Compound & Space group & Case & Theory & Remark & Result \\
\hline
beta-Ga2O3 & C2/m & Fe on Ga's site next to S on O's site, in its lowest form at each charge & DD-r2SCAN & not checked against measurements & relaxation volume (charge +2, Fermi level at the valence band top) 12.1 Å³; relaxation volume (charge +2, Fermi level at the conduction band bottom) 26.5 Å³ \\
Ag & Fm-3m & In on Ag's site at the coherent twin boundary on (111) & r2SCAN (VASP) & - & relaxation volume (far from the fault) -0.8 Å³ \\
sapphire (Al2O3) & - & (La_Al–C_Al) defect complex, most stable configuration of each charge state & HSE06 & not checked against measurements & relaxation volume (charge 0) 19.9 Å³ \\
4H-SiC & No. 186 & (Sc_Si–Cl_C) defect complex, most stable configuration of each charge state & HSE06 & not checked against measurements & relaxation volume (charge 0) 20.8 Å³; slope of the formation energy with tensile biaxial strain in the (001) plane (charge 0) -713 meV/%; slope of the formation energy with tensile strain under uniaxial stress along [100] (charge 0, minimum over orientations) -293 meV/%; slope of the formation energy with tensile strain under uniaxial stress along [100] (charge 0, maximum over orientations) -261 meV/% \\
monoclinic HfO2 & No. 14 & (Cu_i–Y_Hf) defect complex, most stable configuration of each charge state & DD-r2SCAN & not checked against measurements & relaxation volume (charge +2, Fermi level at the valence band top) 13.5 Å³; relaxation volume (charge +2, Fermi level at the conduction band bottom) 16.0 Å³; slope of the formation energy with tensile biaxial strain in the (001) plane (charge +2, Fermi level at the valence band top) -269 meV/%; slope of the formation energy with tensile strain under uniaxial stress along [100] (charge +2, Fermi level at the valence band top) -105 meV/% \\
rutile SnO2 & P42/mnm & Ni on Sn's site, in its lowest form at each charge & r2SCAN & not checked against measurements & relaxation volume (charge 0) -10.2 Å³; slope of the formation energy with tensile biaxial strain in the (001) plane (charge 0) 138 meV/%; slope of the formation energy with tensile strain under uniaxial stress along [100] (charge 0) 28 meV/% \\
sphalerite (ZnS) & - & Ni_i, in the lowest-lying minimum on its diffusion path & PBEsol & not checked against measurements & relaxation volume (charge 0) 6.3 Å³ \\
CuAu-type In0.5Ga0.5As & - & (V_In–Sn_In) defect complex, atomically ordered alloy, global-minimum geometry for each charge state q & r2SCAN & not checked against measurements & relaxation volume (charge -1, Fermi level at the valence band top) -26.7 Å³; relaxation volume (charge -1, Fermi level at the conduction band bottom) -42.1 Å³; slope of the formation energy with tensile biaxial strain in the (001) plane (charge -1, Fermi level at the valence band top) 197 meV/%; slope of the formation energy with tensile strain under uniaxial stress along [100] of the tetragonal cell (charge -1, Fermi level at the valence band top, minimum over orientations) 57 meV/%; slope of the formation energy with tensile strain under uniaxial stress along [100] of the tetragonal cell (charge -1, Fermi level at the valence band top, maximum over orientations) 137 meV/% \\
cubic ZnTe & No. 216 & (Al_Zn–Al_Zn) defect complex, most stable configuration of each charge state & DD-r2SCAN & the pair may not be bound; not checked against measurements & relaxation volume (charge +2, Fermi level at the valence band top) 15.3 Å³; relaxation volume (charge +2, Fermi level at the conduction band bottom) 49.0 Å³; slope of the formation energy with tensile biaxial strain in the (001) plane (charge +2, Fermi level at the valence band top, minimum over orientations) -45 meV/%; slope of the formation energy with tensile biaxial strain in the (001) plane (charge +2, Fermi level at the valence band top, maximum over orientations) -43 meV/%; slope of the formation energy with tensile strain under uniaxial stress along [110] (charge +2, Fermi level at the valence band top, minimum over orientations) -22 meV/%; slope of the formation energy with tensile strain under uniaxial stress along [110] (charge +2, Fermi level at the valence band top, maximum over orientations) -21 meV/% \\
zinc-blende GaP & F-43m & Ni on Ga's site, in its lowest form at each charge & r2SCAN & not checked against measurements & relaxation volume (charge -1, Fermi level at the valence band top) -6.7 Å³; relaxation volume (charge -1, Fermi level at the conduction band bottom) -3.6 Å³; slope of the formation energy with tensile biaxial strain in the (001) plane (charge -1, Fermi level at the valence band top) 42 meV/%; slope of the formation energy with tensile strain under uniaxial stress along [110] (charge -1, Fermi level at the valence band top, minimum over orientations) 3 meV/%; slope of the formation energy with tensile strain under uniaxial stress along [110] (charge -1, Fermi level at the valence band top, maximum over orientations) 38 meV/% \\
zinc-blende ZnSe & F-43m & P on Se's site, in its lowest form at each charge & r2SCAN & not checked against measurements & relaxation volume (charge -1, Fermi level at the valence band top) -5.6 Å³; relaxation volume (charge -1, Fermi level at the conduction band bottom) -16.1 Å³; slope of the formation energy with tensile biaxial strain in the (001) plane (charge -1, Fermi level at the valence band top) 19 meV/%; slope of the formation energy with tensile strain under uniaxial stress along [110] (charge -1, Fermi level at the valence band top) 9 meV/% \\
alpha-quartz SiO2 & No. 154 & (Sn_Si–C_O) defect complex, most stable configuration of each charge state & r2SCAN & the spin is unsure; not checked against measurements & relaxation volume (charge 0) 23.4 Å³; slope of the formation energy with tensile biaxial strain in the (001) plane (charge 0) -88 meV/%; slope of the formation energy with tensile strain under uniaxial stress along [100] (charge 0, minimum over orientations) -79 meV/%; slope of the formation energy with tensile strain under uniaxial stress along [100] (charge 0, maximum over orientations) -3 meV/% \\